| Compound | Symmetry | System | Method | Remark | Result |
|---|---|---|---|---|---|
| the reaction Co(Cp)* + H* → Co* + CpH* on Al/Co-terminated CoAl(110) | - | - | rev-vdW-DF2 | this method missed its lab check; the saddle is only one stage's, and another may be higher; the barrier may be too low, as DFT didn't follow the whole path; DFT didn't follow the whole path | energy barrier measured from the isolated adsorbed reactants 2.00 eV |
| T-phase (P42/nmc) ZrO₂ (101) film with 6 layers of metal ions and vacuum on both sides | - | indices referred to a 3.6 × 3.6 × 5.2 Å cell, clean surfaces, 2 Gd substituting for Zr and 1 O vacancy per 45 Å² surface cell, dopants in the top cation layer | PBEsol on r2SCAN+rVV10 geometries | not checked against measurements | solution energy E_sol referenced to C-type Gd₂O₃ and monoclinic ZrO₂ -0.727 eV per Gd; vacuum-level offset of the doped film minus that of the undoped film (dopant-side face relative to the opposite face) -0.16 eV |
| BAs | F-43m | in tension along [110], other stresses relaxed | r²SCAN | not checked against measurements | critical engineering strain ε_c at peak tensile stress 25 % |
| β-Si3N4 | P63/m | C on Si's site, charge -2, atom: C with 3 N at 1.51 to 1.53 Å and 1 Si at 1.94 Å, part of the defect | r²SCAN | - | C Bader charge q (ground state) 0.45 e |